Crystal & Space group & Method & Remark & Site magnetic moment (max.) [Bohr magnetons] & Magnetization [T] & Unsigned degree of spin polarisation at E$_{F}$ [%] & Lowest energy among non-FM spin configurations, referenced to FM [meV per magnetic atom] \\
\hline
orthorhombic Th$_{2}$MoN$_{3}$ & #71 & r2SCAN & the magnetic order is undecided & 0.24 & 0.00 & 0.00 & -4 \\